Computed values

formula	space group	system	functional	remark	isotropic hyperfine coupling constant of ⁶⁷Zn [MHz]	⁶⁷Zn anisotropic hyperfine constant b (A∥ = a + 2b) [MHz]
wurtzite ZnO	P63mc	substitutional silver on the zinc site adjacent to substitutional indium on the zinc site, charge +1, spin 1/2, about C1 symmetry, nucleus: Zn with 4 O at 1.95 to 1.99 Å, 3.05 Å from the atom with the most spin	r²SCAN on HSE06 geometries	the isotropic part lacks core polarization	-7.27	1.19